Formula & System & Functional & Remark & Result \\
\hline
bare W(100) & one impact of a neutral 15 eV He atom, incident along the normal, on a line that passes 1.36 Å from W at the top and 1.23 Å from W 1.5 Å below the top, slab at 0 K, depths below the host's highest atom, negative above it & r²SCAN molecular dynamics & one trajectory, not a mean & projectile depth after 16.3 fs 0.57 angstrom; projectile depth after 17.7 fs 0.75 angstrom; projectile depth after 27.6 fs 0.53 angstrom; projectile depth after 36.8 fs -0.95 angstrom; projectile depth after 42.1 fs -2.01 angstrom; projectile depth after 49.8 fs -3.61 angstrom \\
p(2×2)-reconstructed clean Si(100) with buckled dimers & one impact of a neutral 50 eV Ar atom, incident at 30° from the normal, on a line that passes 0.40 Å from Si 0.7 Å below the top and 1.33 Å from Si 1.4 Å below the top, slab at 0 K, depths below the host's highest atom, negative above it & r²SCAN molecular dynamics & the slab is thin for this impact; one trajectory, not a mean & projectile depth after 0.8 fs -3.29 angstrom; projectile depth after 5 fs -2.73 angstrom; projectile depth after 9.2 fs -2.16 angstrom; projectile depth after 13.4 fs -1.60 angstrom; projectile depth after 17.6 fs -1.04 angstrom; projectile depth after 22.2 fs -0.50 angstrom \\
rearranged form of amorphous SiO2 with F & one impact of a neutral 50 eV Ar atom, incident along the normal, aimed at a point 0.1 Å from the middle of the widest gap between the top atoms, on a line that passes 1.84 Å from F 0.5 Å below the top and 1.56 Å from O 1.2 Å below the top, slab at 0 K, depths below the host's highest atom, negative above it & r²SCAN molecular dynamics & one trajectory, not a mean; a learned potential made the glass & projectile depth after 254.1 fs 6.00 angstrom \\
fluorinated ($\bar{1}$11) surface of monoclinic HfO$_2$ with 18.3 fluorine atoms per square nanometer & one impact of a neutral 50 eV Ar atom, projectile launched perpendicular to the surface, aimed to miss fluorine at height 1.0 Å by 1.14 Å and hafnium at depth 0.5 Å by 1.30 Å, 0 K substrate, negative depths lie above the highest host atom & r²SCAN molecular dynamics & one trajectory, not a mean & projectile depth after 0.6 fs -4.04 angstrom; projectile depth after 4.6 fs -3.41 angstrom; projectile depth after 8.7 fs -2.78 angstrom; projectile depth after 12.9 fs -2.15 angstrom; projectile depth after 17.4 fs -1.53 angstrom; projectile depth after 22.4 fs -0.93 angstrom \\
bare Pt(111) & one impact of a neutral 14.3 eV Xe atom, incident at 45° from the normal, on a line that passes 0.94 Å from Pt at the top and 1.90 Å from Pt at the top, slab at 0 K, depths below the host's highest atom, negative above it & r²SCAN molecular dynamics & one trajectory, not a mean & projectile depth after 90.4 fs -1.65 angstrom; projectile depth after 101.5 fs -1.58 angstrom; projectile depth after 130.6 fs -1.87 angstrom; projectile depth after 170.1 fs -2.58 angstrom; projectile depth after 228.3 fs -3.73 angstrom; projectile depth after 267.2 fs -4.49 angstrom \\
1L-MoS$_2$ & one impact of a neutral 25 eV H atom, incident along the normal, aimed at a point 0.1 Å from the highest Mo atom, on a line that passes 1.77 Å from S at the top and 1.80 Å from S at the top, slab at 0 K, depths below the host's highest atom, negative above it & r²SCAN molecular dynamics & one trajectory, not a mean & projectile depth after 5.2 fs 0.77 angstrom; projectile depth after 6.3 fs 0.26 angstrom; projectile depth after 7.3 fs -0.34 angstrom; projectile depth after 8.2 fs -0.95 angstrom; projectile depth after 10 fs -2.15 angstrom; projectile depth after 11 fs -2.75 angstrom \\
graphite (0001) & one impact of a neutral 42 eV Ar atom, normal incidence, aimed 0.1 Å from the center of the widest gap in the top layer, impact parameters 1.32 and 1.36 Å to two top-layer C atoms, slab temperature 0 K, depth measured from the topmost host atom (negative above it) & r²SCAN molecular dynamics & one trajectory, not a mean & projectile depth after 0.9 fs -3.17 angstrom; projectile depth after 5.5 fs -2.52 angstrom; projectile depth after 10.1 fs -1.87 angstrom; projectile depth after 15.2 fs -1.23 angstrom; projectile depth after 17.7 fs -0.99 angstrom; projectile depth after 24.9 fs -0.55 angstrom \\
bare Cu(111) surface & one impact of a neutral 75 eV Ar atom, normal incidence, aimed 0.1 Å from the topmost Cu atom, impact parameters 0.10 Å to top-layer Cu and 1.36 Å to Cu lying 2.1 Å below the top, slab temperature 0 K, depth measured from the topmost host atom (negative above it) & r²SCAN molecular dynamics & the pseudopotentials make the closest collision's repulsion too high; one trajectory, not a mean & projectile depth after 24.4 fs -1.13 angstrom; projectile depth after 35.3 fs -1.68 angstrom; projectile depth after 46.5 fs -2.27 angstrom; projectile depth after 58.3 fs -2.90 angstrom; projectile depth after 69 fs -3.48 angstrom; projectile depth after 80 fs -4.09 angstrom \\